Simulation summary

Ba3Sb2O8 [R-3m], +2.4% biaxial strain in the (0001) plane by PBEsol => energy difference ΔE with respect to the unstrained lattice 5.764 meV/atom, average in-plane normal stress (+ tensile, − compressive) 2.154 GPa
AlCs₂H₅ [P4/mmm] by r2SCAN => electron effective mass m* 0.60 m₀
GaPdYLa [Amm2] by r2SCAN => D(E) averaged from about 0.2 eV below to about 0.2 eV above EF 0.699 states/eV per atom, mean Fermi speed 3.166 10⁵ m/s, isotropically averaged Drude plasma energy 2.927 eV, ρ0λ averaged over transport directions 21.39 10⁻¹⁶ Ω m²
Co₂VTiSb₂ [P4̄m2] by r2SCAN => net magnetic moment μ 0.17 μB/atom
SnHgAg₂STe₃ [Cm], at p = 2 GPa by PBEsol => lowest Γ-point phonon frequency excluding acoustic modes (imaginary reported as negative) 16.60 1/cm
ZnAuTi [P4mm] by r2SCAN (remark: doubtful: two programs disagree under PBEsol) => net magnetic moment μ 0.31 μB/atom
GaAl4As5 [I-4m2] by TASK => orientationally averaged effective hole mass (harmonic average) 0.278 m₀
AlNb₂C [R3m] by HSE06 (remark: doubtful: it includes the strain energy of another functional's geometry) => E_f -0.67 eV/atom
Ag₃Pd₅ [Cmmm], under uniaxial strain of +1.6% in the [010] direction, other dimensions fixed by PET-OMAD-S (machine-learned potential) (remark: without LO-TO splitting) => highest optical phonon frequency at Γ 204 1/cm
Zr3Co4Ge4 [Immm], -2.4% biaxial strain in the (001) plane, other dimensions held by r2SCAN => lowest Γ-point phonon frequency excluding acoustic modes (imaginary reported as negative) 107.7 1/cm
SnGe₃Si₈ [P3m1] by r2SCAN (remark: without LO-TO splitting) => highest optical phonon frequency at Γ 485 1/cm
Sc2TeS [P63/mmc], -1.2% biaxial strain in the (0001) plane by r2SCAN => strain perpendicular to the (0001) plane 0.928 %